Compound	Space group	Case	Functional	Calculated energy gap [eV]
Gd4BiSbO4	P4/mmm	1 + 1 superlattice	DFT-HSE06	0.00
intermetallic TaTi	P3̄m1, no. 164	4 + 4 superlattice	DFT-HSE06	0.00
zinc cadmium tantalum nitride ZnCdTaN₃	Cm, no. 8	1 + 1 superlattice	DFT-r2SCAN	1.96
Sb₂S₂Te	-	2D sheet, two layers, parallel, S over Sb	HSE06+D3	1.47